Simulation summary

[PBE] Pb4Zn2SeTe5 (space group Pm), +0.5% uniaxial strain along [100]: strain energy = 0.001 meV/atom, uniaxial stress σ (positive in tension) = 0.029 GPa
[PBE] SnSi4C5 (space group I-4m2): polycrystalline shear modulus in the Voigt-Reuss-Hill approximation = 153.9 GPa, aggregate Young's modulus Y (VRH) = 364.2 GPa, C11 = 433.8 GPa, C12 = 24.12 GPa, C13 = 118.9 GPa
[PBE] HfTaC2 (space group P2/m): V/N = 11.8 A^3/atom
[LDA] HfNb2C3 (space group C2/m, monoclinic): electronic density of states near the Fermi level (within about 0.4 eV) = 0.320 states/eV per atom
[PET-OMAD-S+D3(BJ) (machine-learned potential)] BaSr2Sn3O9 (space group P4/mmm, tetragonal), (001) biaxial strain, ε = -1.6%: V/N = 13.0 A^3/atom
[MACE-MPA-0 (machine-learned potential)] GeSi13 (space group R3m, rhombohedral), under uniaxial strain of -3% in the [1-100] direction, other dimensions fixed: strain energy = 9.532 meV/atom, uniaxial stress σ (positive in tension) = -5.048 GPa
[MACE-MPA-0 (machine-learned potential)] ordered Hf0.5Ti0.5Si2 (space group P2/c, monoclinic): V/N = 15.1 A^3/atom
[PBEsol] carbon (space group Fd-3m, cubic), -3% biaxial (001) strain at constant perpendicular cell length: directionally averaged hole effective mass (harmonic mean) = 0.326 m_0, strain energy = 41.12 meV/atom, mean in-plane normal stress in the tension-positive convention = -41.02 GPa [measured: unstrained C (diamond, Fd-3m): hole mass = 1.1 m_e (300 K)]
[PBEsol] EuPbSeTe (space group R3m, rhombohedral), +1.5% biaxial (0001) strain at constant perpendicular cell length: largest atomic spin magnetic moment = 6.619 μ_B, strain energy = 3.694 meV/atom, mean in-plane normal stress in the tension-positive convention = 1.403 GPa
[PBEsol] TiAu2 (space group I4/mmm): net spin moment = 0.10 μ_B/atom
[MACE-MPA-0 (machine-learned potential)] CuAlO2 (space group R-3m): lowest zone-centre optic mode frequency (negative when imaginary) = -102.0 1/cm
[PET-OMAD-S (machine-learned potential)] TaWMo2Si8 (space group I-4m2, tetragonal): bulk elastic modulus = 198 GPa